With HSE06, we obtain for the point defect In_{Al} (site 3 of 5) in Al3Ti (space group I4/mmm) (8.33% In doping) a density of states within about 0.4 eV of the Fermi level of 0.292 states/eV per atom.